Simulation summary

formula  symmetry  method  remark  energy of mixing from AgCu2PS4 and AgCu2AsS4 in the Pmn21 structure [meV/atom]
Cu₄Ag₂AsPS₈  Pm  r²SCAN+D3(BJ)  doubtful: it includes the strain energy of another functional's geometry  1.589